Computed values

According to RPBE on r²SCAN geometries, the recoil ejection of Br from the surface of Si(111) with singly terminated top-layer atoms (0.9 per nm² carrying Br instead of H, any others keeping H) (kick along the outward normal to the Br atom, which has 1 Br-Si bond to the surface and is outermost, 1.15 nm² cell at 0 K) (remark: the same calculation in r2SCAN missed its lab check on differences between elements' cohesive energies) has a ΔE for removal of neutral Br to infinity (all atoms frozen) of 3.34 eV. According to PBEsol on r²SCAN geometries, the recoil ejection of Cl from the surface of Si0.5Ge0.5(100)-(2×1), with one H on each dimer atom, then modified (added HCl: 0.8 per nm²) (kick along the outward normal to the Cl atom, which has 1 Cl-Si bond to the surface and is outermost, 1.22 nm² cell at 0 K) (remark: not checked against measurements) has a ΔE for removal of neutral Cl to infinity (all atoms frozen) of 4.42 eV. At the r²SCAN+rVV10 on r²SCAN geometries level, the recoil ejection of O from the surface of initially clean TiN(100) with 2.8 O atoms added per nm² (kick along the outward normal to the O atom, which has 1 O-Ti bond to the surface and is outermost, 0.71 nm² cell at 0 K) (remark: not checked against measurements) shows a ΔE for removal of neutral O to infinity (all atoms frozen) of 7.17 eV. At the r²SCAN+rVV10 on r²SCAN geometries level, the recoil ejection of Hf from the surface of rearranged form of bare monoclinic HfO2(001) (kick along the outward normal to the Hf atom, which has 5 Hf-O bonds to the surface and lies 0.92 Å below the highest atom, 1.06 nm² cell at 0 K) (remark: not checked against measurements) shows a ΔE for removal of neutral Hf to infinity (all atoms frozen) of 23.56 eV. According to RPBE on r²SCAN geometries, the recoil ejection of F from the surface of fluorinated α-Al2O3(1-102), with 8.2 terminal F and 8.2 bridging F per nm² (kick along the outward normal to the F atom, which has 1 F-Al bond to the surface and lies 0.01 Å below the highest atom, 1.22 nm² cell at 0 K) (remark: not checked against measurements) has a ΔE for removal of neutral F to infinity (all atoms frozen) of 6.60 eV. According to RPBE on r²SCAN geometries, the recoil ejection of OH from the surface of α-quartz SiO2(10-10) with 7.6 vicinal silanols per nm² (kick along the outward normal to the group OH as a whole, which has 1 O-Si bond to the surface and whose O lies 0.01 Å below the highest atom, 1.31 nm² cell at 0 K) (remark: not checked against measurements) has an energy required to fully detach neutral OH without re-optimisation of either fragment of 5.87 eV. According to r²SCAN+rVV10 on r²SCAN geometries, the recoil ejection of Si(NH2) from the surface of NH2/NH-terminated β-Si3N4(10-10) (4.5 and 4.5 nm⁻², respectively) (kick along the outward normal to the group Si(NH2) as a whole, which has 3 Si-N bonds to the surface and whose Si lies 2.23 Å below the highest atom, 1.32 nm² cell at 0 K) (remark: not checked against measurements) has an energy required to fully detach neutral Si(NH2) without re-optimisation of either fragment of 12.90 eV. At the PBEsol on r²SCAN geometries level, the recoil ejection of Br from the surface of initially clean Cu(111) surface with Br at a coverage of 9.1 × 10¹⁴ cm⁻² (kick along the outward normal to the Br atom, which has 1 Br-Cu bond to the surface and is outermost, 0.66 nm² cell at 0 K) (remark: the same calculation in r2SCAN missed its lab check on differences between elements' cohesive energies) shows a ΔE for removal of neutral Br to infinity (all atoms frozen) of 2.56 eV. At the r2SCAN level, the recoil ejection of H from the surface of initially clean Ru(0001) surface with H at a coverage of 5.3 × 10¹⁴ cm⁻² (kick along the outward normal to the H atom, which has 3 H-Ru bonds to the surface and is outermost, 0.76 nm² cell at 0 K) (remark: this method missed its lab check on differences between elements' cohesive energies) shows a ΔE for removal of neutral H to infinity (all atoms frozen) of 2.94 eV. According to r2SCAN, the recoil ejection of Ag from the surface of clean Ag(111) (kick along the outward normal to the Ag atom, which has 9 Ag-Ag bonds to the surface and is outermost, 0.86 nm² cell at 0 K) (remark: this method missed its lab check on differences between elements' cohesive energies) has a ΔE for removal of neutral Ag to infinity (all atoms frozen) of 3.47 eV.